DFT results

Q: What does OFR2 give for Nb1 Pt1 S2 Se2 (Pm) (at 4 gigapascals)?
A: The calculated bandgap energy is 0.00 eV.

Q: What does PBEsol+DMFT give for Ir3 La2 Ni1 P4 (P-4m2) (under +3.6% shear between [110] and [001]) (remark: doubtful: the cells may differ in a second way, such as a distortion that only some of them made, so their differences needn't come from the stated change)?
A: The mass enhancement factor is 1.090.

Q: What does r²SCAN+rVV10 give for PtMoSe3Te (Pm)?
A: The formation energy is -0.16 eV/atom.

Q: What does rev-vdW-DF2 give for Br2 Ga1 I1 (C2/m) (remark: without LO-TO splitting)?
A: The highest Γ-point phonon frequency is 215 1/cm.

Task: estimate the PBEsol result for Al4 Ni5 W1 (P4/mmm) (biaxially strained by +3% in the (001) plane).
Answer: near-Fermi-level density of states (DOS, window half-width ≈ 0.2 eV) 0.618 states/eV per atom and average in-plane stress (σxx + σyy)/2 (tensile > 0) 5.089 GPa

Task: estimate the r2SCAN result for Au3 Ca2 In2 Pd1 (P3m1).
Answer: lattice parameter along the a axis 4.693 Å, cell parameter along the c axis 9.143 Å, theoretical density 9.591 g/cm³ and avg. NN distance rNN 2.871 Å

Q: What does LDA give for Ir1 Mg3 O6 (R-3) (biaxially strained by +1% in the (0001) plane)?
A: The near-Fermi-level density of states (DOS, window half-width ≈ 0.4 eV) is 0.615 states/eV per atom.

Q: What does HSE06 give for Ca1 P1 Te1 Y1 (R3m)?
A: The calculated bandgap energy is 1.03 eV.

Task: estimate the DD-r²SCANH result for Cd1 O4 Sc2 (P-42m).
Answer: calculated bandgap energy 5.33 eV

Q: What does r²SCAN-L give for D022 vanadium trialuminide (I4/mmm) (under +2.4% shear between [100] and [001])?
A: The near-Fermi-level density of states (DOS, window half-width ≈ 0.2 eV) is 0.232 states/eV per atom, the average electron speed at the Fermi level is 1.982 10⁵ m/s, the strain energy per atom is 2.852 meV atom⁻¹ and the shear stress τ is 2.736 GPa.

Task: estimate the r2SCAN result for Cu6 Sn1 (R-3m) (biaxially strained by +2.25% in the (10-10) plane).
Answer: mean atomic volume 13.1 Å^3/atom

Q: What does HSE06+D3 give for C2H8CdI2N4Te2 (P21/c)?
A: The calculated bandgap energy is 3.29 eV.

Task: estimate the PBEsol result for VMn2 (Fd-3m).
Answer: B0 272 GPa

Task: estimate the PBEsol result for Ti6CuP2 (P-62m).
Answer: formation energy -0.77 eV/atom

Q: What does GAM give for S2 Se2 Sn5 Te1 (R3m) (under biaxial strain of +1.6% in the (10-10) plane, other dimensions fixed)?
A: The strain energy per atom is 2.004 meV atom⁻¹ and the average in-plane stress (σxx + σyy)/2 (tensile > 0) is 0.652 GPa.

Task: estimate the r2SCAN result for Nb1 Pt8 Ta1 (Cmmm).
Answer: mean atomic volume 15.7 Å^3/atom